CoPd₃Ge₂Si₂ [P4mm, tetragonal] | GGA-PBEsol | density: 8.639 g/cm³ | mean distance to the nearest neighbour: 2.460 Å | lattice constant a: 4.697 Å | lattice constant c: 5.051 Å | mean distance from the Pd site to its 10 nearest neighbours: 2.664 Å
AlB5Sb6 [P-6m2] | PBE+D3(BJ) | density: 5.284 g/cm³ | mean distance to the nearest neighbour: 2.303 Å | lattice constant a: 3.899 Å | lattice constant c: 19.37 Å | mean distance from the Sb site to its 3 nearest neighbours: 2.307 Å
CsInMo₂O₈ [P3̄m1, trigonal] | GGA-PBEsol | density: 3.921 g/cm³ | mean distance to the nearest neighbour: 1.911 Å | lattice constant a: 5.876 Å | lattice constant c: 8.038 Å | mean distance from the In site to its 6 nearest neighbours: 2.132 Å
Sr₂ZrRuO₆ [P4/mmm, tetragonal] | GGA-PBE | density: 5.721 g/cm³ | mean distance to the nearest neighbour: 2.180 Å | lattice constant a: 5.744 Å | lattice constant c: 4.077 Å | mean distance from the Zr site to its 6 nearest neighbours: 2.062 Å